Computed values

With PBEsol ΔSCF on r²SCAN+rVV10 geometries, we obtain for a surface Cu atom (bonded to 9 Cu, and to Cl of the adsorbate; level with the adsorbate-free surface's top heavy atom; one of 3 alike) beside the adsorbed product of the step TaCl5 → TaCl4* + Cl* on bare Cu(111) (coverage 1.14 per nm²) (remark: its lab check passed, but had no case like this; the product may have lower forms) a core-level Cu 2p3/2 binding energy (from the Fermi level, calibrated to one measured line) of 932.61 eV and a core-level Cu 2p3/2 binding-energy shift (relative to the substrate's own line) of -0.20 eV. With r²SCAN ΔSCF on r²SCAN+rVV10 geometries, we obtain for a surface Cu atom (bonded to 2 H and O, and to Si of the adsorbate; 0.3 Å below the adsorbate-free surface's top heavy atom) beside reacted SiH2(NEt2)2 (split into C8H21N2Si (on Cu and O) and H (on Cu)) on bare, unpassivated (111) Cu2O (adsorbed at a surface density of 0.81 × 10¹⁴ per cm²) (remark: its lab check passed, but had no case like this; another termination may be more stable; the surface is metastable, as it has a lower form; includes a rearrangement of the slab; its calibration, in a metal, may not carry over; other products may be lower; less sure for a transition metal in a compound) a core-level Cu 2p3/2 binding energy (from the vacuum level of the adsorbate-free surface, calibrated to one measured line) of 938.11 eV.